First-principles data

Zr₂RhIn (P4/mmm) by r2SCAN → energy of formation -0.57 eV per atom
Ag₃GeO₄ (P4̄3n) by r2SCAN → energy of formation -0.76 eV per atom
Sc2Hf4Ga3N3 (C2/c) by r2SCAN → energy of formation -1.29 eV per atom
NaPrCr₂O₈ (I4̄m2) by r2SCAN → energy of formation -2.38 eV per atom
Mg₂Pd₂Ga (Immm) by r2SCAN → energy of formation -0.62 eV per atom
Zr₆AsS₂ (Pnnm) by r2SCAN → energy of formation -1.20 eV per atom
Rb₂KCl₃ (Immm) by r2SCAN+rVV10 → energy of formation -2.28 eV per atom
FeNi₅Pd₆ (P2/m) by r2SCAN → energy of formation -0.01 eV per atom
La5CoSi2 (Pbam) by r2SCAN → energy of formation -0.48 eV per atom
Y4NiB14 (P4/mnc) by r2SCAN → energy of formation -0.68 eV per atom
Li₂CuCdCl₆ (C2/c) by r2SCAN+U → energy of formation -1.41 eV per atom
Zr₂TiNi₃PdAs₄ (Pm) by r2SCAN → energy of formation -0.83 eV per atom
Tl₄Ac₃ScS₈ (R3̄m) by r2SCAN+rVV10 → energy of formation -1.64 eV per atom
Hf₄W₂C₃P₃ (C2/c) by r2SCAN → energy of formation -0.90 eV per atom
SmNi4Si (Cmmm) by r2SCAN → energy of formation -0.56 eV per atom
cubic elpasolite Cs₂KInCl₆ by r2SCAN+rVV10 → energy of formation -2.06 eV per atom
AgSn₅ (Cmmm) by r2SCAN → energy of formation 0.24 eV per atom
quaternary Heusler CrFeCoGa (F4̄3m) by r2SCAN → energy of formation 0.01 eV per atom
CaHfNi₂Al₄ (Amm2) by r2SCAN → energy of formation -0.52 eV per atom
BaIn2ThTe4 (P2/m) by r2SCAN+rVV10 → energy of formation -1.08 eV per atom
Sr₄ZnGa₃ (Pmm2) by r2SCAN → energy of formation -0.40 eV per atom
cubic perovskite TlMnCl₃ (Pm3̄m) by r2SCAN+U+rVV10 → energy of formation -1.47 eV per atom
YZr₂Ga₄ (I4/mmm) by r2SCAN → energy of formation -0.62 eV per atom
Y₃RhSe₂ (Immm) by r2SCAN → energy of formation -1.60 eV per atom
AmO₂(H₂AsO₄)₂·H₂O (C2/c) by r2SCAN+rVV10 → energy of formation -1.42 eV per atom
Hf₆RuSi₂ (P6̄2m) by r2SCAN → energy of formation -0.56 eV per atom
Ba₂Te₃O₈ (C2/c) by r2SCAN+rVV10 → energy of formation -1.84 eV per atom
Fr₂KCrF₆ (Fm3̄m) by r2SCAN+U → energy of formation -3.12 eV per atom
FeRu₄Al₃ (P4/mmm) by r2SCAN → energy of formation -0.57 eV per atom
SrCuAl (C2/m) by r2SCAN → energy of formation -0.21 eV per atom
Y₁₀NiAl₃ (P6₃/mmc) by r2SCAN → energy of formation -0.28 eV per atom
Nb₂RhTe₆ (C2/m) by r2SCAN+rVV10 → energy of formation -0.46 eV per atom